Computed values

Compound & Space group & Case & Method & Remark & Result \\
\hline
La-Sc-Al compound LaScAl$_4$ & Pmma & substitutional cadmium impurity at the aluminum site (site 1 of 3), 1/16 substitution & TPSS & - & density of states within about 0.4 eV of the Fermi level 0.601 states/eV per atom \\
magnesium lead selenide (MgPb$_4$Se$_5$) & C2/m & (110) slab, 12.0 Å slab & HSEsol & - & calculated band gap 1.71 eV \\
Ga$_3$BP$_4$ & P-4m2 & substitutional mercury impurity at the gallium site (site 2 of 2), 1/12 substitution & DFT (PBEsol) & doubtful & net spin moment of the cell 0.249 μB; largest spin moment on one atom 0.028 μB \\
Be12W & I4/mmm & - & r2SCAN meta-GGA & - & density of states within about 0.4 eV of the Fermi level 0.136 states/eV per atom \\